Calculated properties

crystal  symmetry  case  functional  resistivity from phonons at 300 K (in the basal plane) [μΩ cm]  resistivity from phonons at 300 K (along c) [μΩ cm]  electron-phonon coupling constant λ  electrons' mean free path at 300 K [nm]
C₅Mo₂W₂Zr  P3m1  -  DFT-r2SCAN  24.14  92.75  0.576  7.651
B₂MgNi₂  I4/mmm  -  DFT-r2SCAN  16.60  12.94  0.442  5.972
ScY₂Zn  P4mm  -  DFT-r2SCAN  83.27  146.0  0.445  2.935
AsAuC₂Ti₄  P6̄m2  -  DFT-r2SCAN  54.84  87.51  0.911  2.888
Al₅Co₄Ta  P4/mmm  -  DFT-r2SCAN  10.56  12.11  0.116  25.76
AlNTiV  P6̄m2  same cell size and shape as TiTaAlN  DFT-PBEsol  43.00  84.52  0.466  3.007
AlPdRh₂  I4/mmm  -  DFT-r2SCAN  47.17  61.05  0.910  2.278
InMgN₂Ti₄  P6̄m2  -  DFT-r2SCAN  57.53  113.8  0.413  4.265
AgScY₂  P4mm  -  DFT-r2SCAN  80.33  210.4  0.823  1.572
MoNi₂Pt  I4̄m2  -  DFT-r2SCAN  18.00  55.46  0.355  4.606
calcium pernitride  I4/mmm  -  DFT-PBEsol  19.45  10.10  0.431  7.490
PtNi2Si2  P4/mbm  -  DFT-r2SCAN  24.61  29.18  0.172  15.51